monoclinic NiTe5Y6 in C2/m
functional: r2SCAN+rVV10
orbital-resolved DOS at E_F for Y 4d (eV⁻¹ per Y atom): 0.40
orbital-resolved DOS at E_F for Ni 3d (eV⁻¹ per Ni atom): 0.13
orbital-resolved DOS at E_F for Te 5s (eV⁻¹ per Te atom): 0.002
orbital-resolved DOS at E_F for Te 5p (eV⁻¹ per Te atom): 0.052

monoclinic NbSc in P2_1/m
functional: r2SCAN meta-GGA
orbital-resolved DOS at E_F for Sc 3d (eV⁻¹ per Sc atom): 0.41
orbital-resolved DOS at E_F for Nb 4d (eV⁻¹ per Nb atom): 0.59

cubic O8Pa3Pu in Pm-3m
functional: r2SCAN+U
orbital-resolved DOS at E_F for Pa 6d (eV⁻¹ per Pa atom): 0.050
orbital-resolved DOS at E_F for Pa 5f (eV⁻¹ per Pa atom): 1.30
orbital-resolved DOS at E_F for Pu 6d (eV⁻¹ per Pu atom): 0.061
orbital-resolved DOS at E_F for Pu 5f (eV⁻¹ per Pu atom): 0.25
orbital-resolved DOS at E_F for O 2p (eV⁻¹ per O atom): 0.020

L21 Co2ScSn
functional: r2SCAN meta-GGA
orbital-resolved DOS at E_F for Sc 3d (eV⁻¹ per Sc atom): 0.21
orbital-resolved DOS at E_F for Co 3d (eV⁻¹ per Co atom): 0.26
orbital-resolved DOS at E_F for Sn 5s (eV⁻¹ per Sn atom): 0.010
orbital-resolved DOS at E_F for Sn 5p (eV⁻¹ per Sn atom): 0.15

tetragonal Ga2SnZn2 in I4/mmm
functional: r2SCAN meta-GGA
orbital-resolved DOS at E_F for Zn 3d (eV⁻¹ per Zn atom): 0.010
orbital-resolved DOS at E_F for Ga 4s (eV⁻¹ per Ga atom): 0.071
orbital-resolved DOS at E_F for Ga 4p (eV⁻¹ per Ga atom): 0.32
orbital-resolved DOS at E_F for Sn 5s (eV⁻¹ per Sn atom): 0.11
orbital-resolved DOS at E_F for Sn 5p (eV⁻¹ per Sn atom): 0.34

Au2SiTe4 in I-42m
functional: r2SCAN+rVV10
orbital-resolved DOS at E_F for Au 5d (eV⁻¹ per Au atom): 0.30
orbital-resolved DOS at E_F for Si 3p (eV⁻¹ per Si atom): 0.071
orbital-resolved DOS at E_F for Te 5s (eV⁻¹ per Te atom): 0.007
orbital-resolved DOS at E_F for Te 5p (eV⁻¹ per Te atom): 0.72

VCoNiAl in F-43m
functional: r2SCAN meta-GGA
orbital-resolved DOS at E_F for V 3d (eV⁻¹ per V atom): 2.45
orbital-resolved DOS at E_F for Co 3d (eV⁻¹ per Co atom): 0.34
orbital-resolved DOS at E_F for Ni 3d (eV⁻¹ per Ni atom): 0.23
orbital-resolved DOS at E_F for Al 3p (eV⁻¹ per Al atom): 0.10

orthorhombic Al2Hf3Ir2NiZn in Amm2
functional: r2SCAN meta-GGA
orbital-resolved DOS at E_F for Hf 5d (eV⁻¹ per Hf atom): 0.64
orbital-resolved DOS at E_F for Ni 3d (eV⁻¹ per Ni atom): 0.43
orbital-resolved DOS at E_F for Ir 5d (eV⁻¹ per Ir atom): 0.41
orbital-resolved DOS at E_F for Zn 3d (eV⁻¹ per Zn atom): 0.011
orbital-resolved DOS at E_F for Al 3p (eV⁻¹ per Al atom): 0.43

tetragonal GeSbTi in P4/nmm
functional: r2SCAN meta-GGA
orbital-resolved DOS at E_F for Ti 3d (eV⁻¹ per Ti atom): 0.83
orbital-resolved DOS at E_F for Ge 4s (eV⁻¹ per Ge atom): 0.017
orbital-resolved DOS at E_F for Ge 4p (eV⁻¹ per Ge atom): 0.13
orbital-resolved DOS at E_F for Sb 5s (eV⁻¹ per Sb atom): 0.009
orbital-resolved DOS at E_F for Sb 5p (eV⁻¹ per Sb atom): 0.20

monoclinic Er3P4Pd7 in C2/m
functional: r2SCAN meta-GGA
orbital-resolved DOS at E_F for Er 5d (eV⁻¹ per Er atom): 0.42
orbital-resolved DOS at E_F for Pd 4d (eV⁻¹ per Pd atom): 0.49
orbital-resolved DOS at E_F for P 3p (eV⁻¹ per P atom): 0.61

orthorhombic PSc2Zr in Cmcm
functional: r2SCAN meta-GGA
orbital-resolved DOS at E_F for Sc 3d (eV⁻¹ per Sc atom): 0.68
orbital-resolved DOS at E_F for Zr 4d (eV⁻¹ per Zr atom): 0.41
orbital-resolved DOS at E_F for P 3p (eV⁻¹ per P atom): 0.068

orthorhombic Cu2GaLa2 in Cmmm
functional: r2SCAN meta-GGA
orbital-resolved DOS at E_F for La 5d (eV⁻¹ per La atom): 0.88
orbital-resolved DOS at E_F for La 4f (eV⁻¹ per La atom): 0.12
orbital-resolved DOS at E_F for Cu 3d (eV⁻¹ per Cu atom): 0.076
orbital-resolved DOS at E_F for Ga 4s (eV⁻¹ per Ga atom): 0.037
orbital-resolved DOS at E_F for Ga 4p (eV⁻¹ per Ga atom): 0.61

CaLa2Au2 in P4/mbm
functional: r2SCAN meta-GGA
orbital-resolved DOS at E_F for Ca 3d (eV⁻¹ per Ca atom): 0.82
orbital-resolved DOS at E_F for La 5d (eV⁻¹ per La atom): 1.75
orbital-resolved DOS at E_F for La 4f (eV⁻¹ per La atom): 0.19
orbital-resolved DOS at E_F for Au 5d (eV⁻¹ per Au atom): 0.070

orthorhombic Ba3Ga2Sn2 in Immm
functional: r2SCAN meta-GGA
orbital-resolved DOS at E_F for Ba 5d (eV⁻¹ per Ba atom): 0.44
orbital-resolved DOS at E_F for Ga 4s (eV⁻¹ per Ga atom): 0.037
orbital-resolved DOS at E_F for Ga 4p (eV⁻¹ per Ga atom): 0.21
orbital-resolved DOS at E_F for Sn 5s (eV⁻¹ per Sn atom): 0.005
orbital-resolved DOS at E_F for Sn 5p (eV⁻¹ per Sn atom): 0.14

Mg7Au2In in I4/mmm
functional: r2SCAN meta-GGA
orbital-resolved DOS at E_F for Au 5d (eV⁻¹ per Au atom): 0.027
orbital-resolved DOS at E_F for In 5s (eV⁻¹ per In atom): 0.052
orbital-resolved DOS at E_F for In 5p (eV⁻¹ per In atom): 0.66

LaRh5P2 in Immm
functional: r2SCAN meta-GGA
orbital-resolved DOS at E_F for La 5d (eV⁻¹ per La atom): 0.57
orbital-resolved DOS at E_F for La 4f (eV⁻¹ per La atom): 0.047
orbital-resolved DOS at E_F for Rh 4d (eV⁻¹ per Rh atom): 0.60
orbital-resolved DOS at E_F for P 3p (eV⁻¹ per P atom): 0.22

cubic P6Rh7Y4 in Im-3m
functional: r2SCAN meta-GGA
orbital-resolved DOS at E_F for Y 4d (eV⁻¹ per Y atom): 0.26
orbital-resolved DOS at E_F for Rh 4d (eV⁻¹ per Rh atom): 0.54
orbital-resolved DOS at E_F for P 3p (eV⁻¹ per P atom): 0.25

rhombohedral CaCo2Ga in R-3m
functional: r2SCAN meta-GGA
orbital-resolved DOS at E_F for Ca 3d (eV⁻¹ per Ca atom): 0.11
orbital-resolved DOS at E_F for Co 3d (eV⁻¹ per Co atom): 0.39
orbital-resolved DOS at E_F for Ga 4s (eV⁻¹ per Ga atom): 0.026
orbital-resolved DOS at E_F for Ga 4p (eV⁻¹ per Ga atom): 0.39

tetragonal InNbTa2 in P4/mmm
functional: r2SCAN meta-GGA
orbital-resolved DOS at E_F for Ta 5d (eV⁻¹ per Ta atom): 0.59
orbital-resolved DOS at E_F for Nb 4d (eV⁻¹ per Nb atom): 0.38
orbital-resolved DOS at E_F for In 5s (eV⁻¹ per In atom): 0.013
orbital-resolved DOS at E_F for In 5p (eV⁻¹ per In atom): 0.16

tetragonal NiSiY in I4_1md
functional: r2SCAN meta-GGA
orbital-resolved DOS at E_F for Y 4d (eV⁻¹ per Y atom): 0.66
orbital-resolved DOS at E_F for Ni 3d (eV⁻¹ per Ni atom): 0.53
orbital-resolved DOS at E_F for Si 3p (eV⁻¹ per Si atom): 0.49

Fe4SnAs12 in Im-3
functional: r2SCAN meta-GGA
orbital-resolved DOS at E_F for Fe 3d (eV⁻¹ per Fe atom): 0.44
orbital-resolved DOS at E_F for Sn 5s (eV⁻¹ per Sn atom): 0.073
orbital-resolved DOS at E_F for Sn 5p (eV⁻¹ per Sn atom): 0.23
orbital-resolved DOS at E_F for As 4s (eV⁻¹ per As atom): 0.017
orbital-resolved DOS at E_F for As 4p (eV⁻¹ per As atom): 0.11

orthorhombic AsPtS in Pca2_1
functional: r2SCAN meta-GGA
orbital-resolved DOS at E_F for Pt 5d (eV⁻¹ per Pt atom): 0.53
orbital-resolved DOS at E_F for As 4s (eV⁻¹ per As atom): 0.11
orbital-resolved DOS at E_F for As 4p (eV⁻¹ per As atom): 0.24
orbital-resolved DOS at E_F for S 3p (eV⁻¹ per S atom): 0.33

hexagonal Al3MnY2 in P6_3/mmc
functional: r2SCAN meta-GGA
orbital-resolved DOS at E_F for Y 4d (eV⁻¹ per Y atom): 0.86
orbital-resolved DOS at E_F for Mn 3d (eV⁻¹ per Mn atom): 0.61
orbital-resolved DOS at E_F for Al 3p (eV⁻¹ per Al atom): 0.23

Ca11Sb10 in I4/mmm
functional: r2SCAN+rVV10
orbital-resolved DOS at E_F for Ca 3d (eV⁻¹ per Ca atom): 0.11
orbital-resolved DOS at E_F for Sb 5s (eV⁻¹ per Sb atom): 0.026
orbital-resolved DOS at E_F for Sb 5p (eV⁻¹ per Sb atom): 0.33